Simulation summary

cubic Ir2CuS4, -4.5% equibiaxial strain in (001) | PET-OMAD-S (machine-learned potential) | elastic strain energy 43.42 meV atom⁻¹ | half-trace of the in-plane stress tensor (compression negative) -9.670 GPa
LaYO3 [P3m1], -1.5% uniaxial strain along [1-100] | DFT-PBE | elastic strain energy 0.356 meV atom⁻¹ | tension-positive uniaxial stress -0.609 GPa
Pb4TeSe3 [Pm-3m], -3.6% uniaxial strain along [111], other dimensions held | GFN1-xTB (tight binding) | elastic strain energy 13.29 meV atom⁻¹ | tension-positive uniaxial stress -4.385 GPa
mercury zinc sulfide HgZn3S4 [P-4m2], +2.4% equibiaxial strain in (001) | Stillinger-Weber (force field) | elastic strain energy 7.378 meV atom⁻¹ | half-trace of the in-plane stress tensor (compression negative) 2.421 GPa
HgCdSTe [P2], -1.5% equibiaxial strain in (100) | PET-OMat-S (machine-learned potential) | elastic strain energy 2.662 meV atom⁻¹ | half-trace of the in-plane stress tensor (compression negative) -1.018 GPa
lanthanum lead tin oxide La2PbSnO6 [R-3], ε = +2.4% along [11-20], all other strain components zero | DFT-PBE | elastic strain energy 4.848 meV atom⁻¹ | tension-positive uniaxial stress 4.159 GPa
rutile TiO2 [P42/mnm], +1% biaxial strain in the (001) plane, other dimensions held | Buckingham (force field) | elastic strain energy 3.370 meV atom⁻¹ | half-trace of the in-plane stress tensor (compression negative) 5.195 GPa
Nb3Sb [Pm-3n], -1.2% biaxial strain in the (001) plane | CHGNet 0.3.0 (machine-learned potential) | elastic strain energy 3.694 meV atom⁻¹ | half-trace of the in-plane stress tensor (compression negative) -2.705 GPa